DFT results

Formula  Space group  Case  Theory  Remark  Isotropic ⁵⁷Fe hyperfine coupling constant A_iso [MHz]  Iron-57 axial hyperfine constant (A∥ − A_iso)/2 [MHz]
rutile germania  -  Fe(Ge), charge 0, spin 1, about D2h symmetry, nucleus: Fe with 6 O at 1.87 to 1.88 Å, part of the defect and with the most spin  PBEsol on HSE06 geometries  transition-metal guests' couplings missed their lab check; the orbital term is left out, and may be large  -15.0  10.1
β-gallium(III) oxide  C2/m  Sn(Ga)-Fe(Ga) pair, charge +1, spin 5/2, on the Ga site with 6 O at a mean 2.00 Å and the Ga site with 6 O at a mean 2.00 Å, about C1 symmetry, nucleus: Fe with 6 O at 1.93 to 2.18 Å, part of the defect and with the most spin  HSE06  transition-metal guests' couplings missed their lab check; the orbital term is left out, and may be large  -20.6  0.10